Computed values

At the a calculation of masses (PBEsol's bands fitted to HSE06's, with spin-orbit coupling) level, monoclinic NaSbS$_{2}$ (space group C2/c, no. 15) (carriers: both) shows a complexity factor of the holes in HSE06 of 1.1, an assured complexity factor of the holes in HSE06 of 1.1 and a least vertical distance from the holes' band to the next, near its edge, in HSE06 of 0.89 eV.